PBE0-D3(BJ)/SMD//B3LYP-D4 gives Si(OH)F₂–CH₃ + OH⁻(aq) (Si–C cleavage, low-k SiCOH cluster model) (3 added explicit waters, c(etchant) = 1 mol/L, along the associative path) (remark: this method missed its lab check) a Gibbs energy barrier at 25 °C (largest rise from the reactants or any minimum reached first) of 143.2 kJ/mol and a log10 of the Eyring rate per bond in s⁻¹ (25 °C, 1 mol/L of etchant) of -12.3. rev-vdW-DF2 gives MoH((CH3)3CN)2Cl adsorbed on Mo(110) (remark: this method missed its lab check; a ligand is bound by another atom than usual) a formation energy (against Mo(s), CH4(g), NH3(g), HCl(g) and H2(g)) of 0.71 eV. r2SCAN with HSE06 band edges predicts that a Re substitutional on Si (Re_Si) in Si₂ON₂ [Cmc2₁, orthorhombic] (remark: spin-orbit coupling matters here, and is left out; less sure for a partly filled d or f shell; an unsure finite-size correction; the host's gap may be too narrow) has a transition level above valence band (-2/-3) of 5.63 eV and a transition level below conduction band (-2/-3) of 0.98 eV. r2SCAN+rVV10 gives a Pca2_1 HfO₂ (011) slab in vacuum (6 cation layers) (spontaneous polarization along c, positive termination gains 1 F⁻ and negative termination has 1 O swapped for F, both per 37 Å²) (remark: not checked against measurements) a mean cation Bader charge in cation layer 1 (counted from the polarization's positive face) of 2.63 e, a mean cation Bader charge in cation layer 2 (counted from the polarization's positive face) of 2.64 e, a mean cation Bader charge in cation layer 3 (counted from the polarization's positive face) of 2.66 e, a mean cation Bader charge in cation layer 4 (counted from the polarization's positive face) of 2.65 e, a mean cation Bader charge in cation layer 5 (counted from the polarization's positive face) of 2.68 e and a mean cation Bader charge in cation layer 6 (counted from the polarization's positive face) of 2.61 e. GGA-PBEsol gives P migration by the interstitial mechanism in 4H-SiC [P63mc] (path: the lowest for long-range travel within one plane, charge +3) (remark: a rival form or path lies close; not checked against measurements) a migration volume (positive if pressure raises the barrier) of -10.7 Å³, a slope of the migration barrier with tensile biaxial strain in the (001) plane of 248 meV/%, a slope of the migration barrier with tensile strain under uniaxial stress along [100] (minimum over orientations) of 80 meV/% and a slope of the migration barrier with tensile strain under uniaxial stress along [100] (maximum over orientations) of 128 meV/%. ωB97M-V//ωB97X-D3(BJ) gives TiCl₃(NH₂)⁺ → TiCl₃⁺ + NH₂ (gas phase) (remark: not checked against measurements) a dissociation energy at 0 K of 2.50 eV. LAK on r2SCAN geometries predicts that an O atom (bonded to 2 Ga and 1 Zn at 1.81 to 1.95 Å) in amorphous mixed oxide of indium, gallium and zinc in the atomic proportions 4:1:1 (defect-free, melt-quenched sample 2) (remark: such values missed their lab check; a learned potential made the glass) has a quadrupole coupling C_Q of ¹⁷O of 4.96 MHz. LAK on r2SCAN geometries predicts that an O atom (bonded to 1 Ga and 3 Zn; 3.86 Å from the defect) at an O vacancy holding one H (charge +1; as H on metal; the missing O was bonded to 2 In and 2 Ga; nearest metals Ga at 1.8 Å, In at 2.1 Å, Ga at 2.3 Å, In at 2.5 Å and In at 3.6 Å) in amorphous InGaZnO₄ quenched at 270 K/ps (remark: such values missed their lab check; a learned potential made the glass) has a quadrupole coupling C_Q of ¹⁷O of 2.53 MHz. optB88-vdW//r2SCAN+rVV10 predicts that the reaction hexyne → C6H9* + H* (by C-H scission; hexyne = 3-hexyne) on clean (111) facet of Pt (lateral cell area: 1.07 nm²) (remark: not checked against measurements; its electronic state is in doubt) has a reaction energy (from the separated reactants to the adsorbed products, with the surface annealed) of -2.60 eV. PBE0-D3(BJ)/SMD//B3LYP-D4 predicts that Si–O bond cleavage in Si(OH)F₂-OSi(OH)₃ (a cluster model of SiO₂) by OH⁻ in aqueous solution (3 added explicit waters, c(etchant) = 1 mol/L, along the associative path) (remark: this method missed its lab check) has a Gibbs energy barrier at 25 °C (largest rise from the reactants or any minimum reached first) of 53.0 kJ/mol and a log10 of the Eyring rate per bond in s⁻¹ (25 °C, 1 mol/L of etchant) of 3.5. PBEsol on r2SCAN geometries predicts that Ru migration by the vacancy mechanism in Nb2N [P-31m] (on Nb's site, paired with a vacancy of Nb, rich limits set by the pure elements or spontaneous vacancies, ignoring other compounds) (remark: the same calculation in r2SCAN missed its lab check; a structure wasn't relaxed in its final electronic state; diffusion in real samples may be far faster) has an activation energy of diffusion with equilibrium vacancies (Nb-rich) of 5.85 eV and an activation energy of diffusion with equilibrium vacancies (N-rich) of 4.25 eV. ωB97X-D3(BJ) predicts that gaseous B(CH2SiMe3)Cl2⁻ (doublet, anion of: dichloro(trimethylsilylmethyl)borane) (remark: the ion is at best metastable) has a B-C distance (center to ligand) of 1.604 Å, a B-Cl distance (center to ligand) of 1.877 Å, a smallest C-B-Cl angle of 113 degrees, a largest C-B-Cl angle of 114 degrees and a Cl-B-Cl angle of 110 degrees. GGA-PBEsol gives V_Ti-mediated Sn_Ti diffusion in C54 TiSi₂ (path: the lowest for long-range travel along one line) (remark: a rival form or path lies close; not checked against measurements) a migration barrier at a hydrostatic volume change of -1.5% of 4.231 eV, a migration barrier at a hydrostatic volume change of +1.5% of 3.985 eV, a migration barrier at -2% biaxial strain in the (001) plane of 4.369 eV, a migration barrier at +2% biaxial strain in the (001) plane of 3.750 eV, a migration barrier at -1% strain under uniaxial stress along [100] of 4.166 eV and a migration barrier at +1% strain under uniaxial stress along [100] of 4.031 eV. r2SCAN with HSE06 band edges gives interstitial O in zinc-blende CdS [F-43m] (remark: a lower state may be missing) a transition level above valence band (+1/0) of 0.71 eV and a transition level below conduction band (+1/0) of 1.40 eV. r²SCAN predicts that a Ce substitutional on Al (Ce_Al) in 2H-AlN has a distance from the Ce atom to its nearest neighbour, N (charge 0) of 2.22 Å, a displacement of the Ce atom from the lattice site (charge 0) of 0.01 Å, a distance from the Ce atom to its nearest neighbour, N (charge -1) of 2.25 Å and a displacement of the Ce atom from the lattice site (charge -1) of 0.03 Å. harmonic transition-state theory on optB88-vdW//rev-vdW-DF2 predicts that the reaction Ru(dmpd)2* → Ru(CH3C(CH)CHC(CH2)CH3)(dmpd)* + H* on Ru(0001) precovered with 10.1 H per nm² (1.59 nm² cell, dmpd: 2,4-dimethylpentadienyl) (remark: the same calculation in rev-vdW-DF2 missed its lab check on clean surfaces' barriers; the barrier may be too high, as the path starts above the reactants' lowest state; the search may have missed a lower arrangement of the layer; any barrier to entering the layer is left out; only an estimate, as no saddle converged; may be too fast, as any rise to the separated fragments isn't counted) has a log10 of the reaction probability per collision from the gas (300 °C, if the layer doesn't block it) of -2.5.